First-principles data

Randomly placed N atoms on C sites in TiC in Fm-3m (12.0 per 100 lattice sites, or 24% of the C sites) was studied in r2SCAN on PBEsol geometries, where its approximate relative contribution of titanium to the PDOS at EF equals 80 %, its approximate relative contribution of carbon to the PDOS at EF equals 15 % and its approximate relative contribution of nitrogen to the PDOS at EF equals 5 %.
Within r2SCAN on PBEsol geometries, Al₄Ca in amorphous form (melt-quenched) (remark: a learned potential made the glass) is found to have an approximate fraction of the projected DOS at the Fermi energy on Al atoms of 70 % and an approximate fraction of the projected DOS at the Fermi energy on Ca atoms of 30 %.
Within r2SCAN on PBEsol geometries, Os₂Al₃ in amorphous form (melt-quenched) (remark: a learned potential made the glass) is found to have an approximate fraction of the projected DOS at the Fermi energy on Os atoms of 92 % and an approximate fraction of the projected DOS at the Fermi energy on Al atoms of 8 %.
Randomly placed W vacancies in WC in #187 (2.9 per 100 lattice sites, or 6% of the W sites) was studied in r2SCAN on PBEsol geometries, where its approximate relative contribution of tungsten to the PDOS at EF equals 83 % and its approximate relative contribution of carbon to the PDOS at EF equals 17 %.